(010) Sc2Sb2SeTe5 surface (space group Cm), film 6.0 angstroms in thickness by HSE -> calculated smallest valence-to-conduction band gap at the same k-point 0.938 eV
R8 Ge (space group R-3), neutral germanium vacancy (Vac_{Ge}) (site 1 of 2), 32-atom host supercell by GGA-PBE -> density of electronic states g(E) within roughly 0.4 eV on either side of the Fermi level 0.249 states/eV per atom
GeS, ultrathin sheet by LAK -> electron affinity (EA) 3.1 eV
Mg3Zn2CdTe6 (space group P31m) by r²SCAN -> crystallographic density D_x 4.645 g cm⁻³, average nearest-neighbour interatomic distance 2.714 Å, unit-cell edge length a 7.778 Å, lattice constant c 7.381 Å, average distance between Zn and its 4 nearest neighbours 2.673 Å, average distance between Cd and its 4 nearest neighbours 2.862 Å
InGaAl2O6 (space group R3), neutral oxygen vacancy defect (Vac_{O}) (3-fold site), 40-atom host supercell by GGA-PBEsol -> calculated width of the largest electronic gap close to E_F 2.067 eV, calculated E_gap (HOMO-LUMO) 2.067 eV
(0001) InGaO3 surface (space group R-3), film 19.1 angstroms in thickness by HSE06@PBE -> ionization potential 7.4 eV
(11-20) Li2NbBiO6 surface (space group R-3), film 5.2 angstroms in thickness by HSE06@PBE -> calculated energy band gap 2.7 eV
reidite (ZrSiO4) (space group I4_1/a), (001) slab, film 5.3 angstroms in thickness by GGA-PBE -> surface energy per unit area 0.8 J/m^2
TaNbAsP (space group Imm2), (100) surface, 10.1 Å film by DFT-LDA -> density of electronic states g(E) within roughly 0.2 eV on either side of the Fermi level 0.510 states/eV per atom
(010) LaAu surface (space group Cmcm), film 22.7 angstroms in thickness by GGA-PBEsol -> work function Φ 2.7 eV
TiSiO4 (space group Pnc2), neutral O vacancy (next to 1 Si and 2 Ti), 24-atom cell by GGA-PBE -> average outward breathing displacement of the defect's nearest neighbours -0.031 Å, maximum displacement of a host atom from its unrelaxed position 0.081 Å
GaAlAsSb (space group R3m), lead-for-aluminum substitution (Pb_{Al}), 1 in every 7 substituted by MACE-MPA-0 (machine-learned potential) -> substitutional energy 1.0 eV
Na3SbO3 (space group I-43m), neutral sodium vacancy defect (Vac_{Na}), 28-atom host supercell by GGA-PBEsol -> calculated width of the largest electronic gap close to E_F 2.614 eV, calculated E_gap (HOMO-LUMO) 0.044 eV
Ag6GaSn (space group P-6m2) by GGA-PBEsol -> density of electronic states g(E) within roughly 0.4 eV on either side of the Fermi level 0.301 states/eV per atom
Fe, (001) slab, ca. 7 Å thick, outermost iron exchanged for titanium by GGA-PBE (remark: doubtful) -> work function Φ 3.9 eV
GeSiO4 (space group P2_1/c), neutral oxygen vacancy defect (Vac_{O}) (next to 1 Ge and 2 Si), 36-atom host supercell by GGA-PBEsol -> calculated width of the largest electronic gap close to E_F 2.771 eV, calculated E_gap (HOMO-LUMO) 2.771 eV
HfPtSe3Te, ultrathin sheet by PW91 (remark: doubtful) -> density of electronic states g(E) within roughly 0.4 eV on either side of the Fermi level 0.177 states/eV per atom
(110) zinc-blende SiGe surface, 15.7 Å film with H-terminated surfaces by GGA-PBEsol -> electron affinity (EA) 3.6 eV
KNaMn2Fe2As4 (space group Cmm2) by GGA-PBEsol -> crystallographic density D_x 5.294 g cm⁻³, average nearest-neighbour interatomic distance 2.527 Å, unit-cell edge length a 5.165 Å, b lattice parameter 13.70 Å, lattice constant c 5.171 Å, average distance between K and its 20 nearest neighbours 3.575 Å
CoSi2, (111) slab, roughly 9 angstroms thick by GGA-PBEsol -> unit-cell edge length a 3.754 Å, average nearest-neighbour interatomic distance 2.288 Å, z_max − z_min of the atomic positions 7.608 Å
hcp Mg (space group P63/mmc), Li substituting for Mg, 1 in 36 by SCAN (remark: doubtful: it includes the strain energy of another functional's geometry) -> substitutional energy -0.1 eV
Ni2HfTiO6 (space group R3), gold-for-nickel substitution (Au_{Ni}) (site 1 of 2), 1 in every 8 substituted by GGA-PBEsol -> net magnetic moment of the simulation cell (spin only) 13 Bohr magnetons, highest spin magnetic moment among all atomic sites 1.521 Bohr magnetons
Ga4TeSeS2, ultrathin sheet by RPBE (remark: doubtful) -> ionization potential 5.2 eV
antifluorite Li2Se (space group Fm-3m), (111) surface, 6.9 Å film by PBEsol+D3(BJ) -> surface energy per unit area 0.7 J/m^2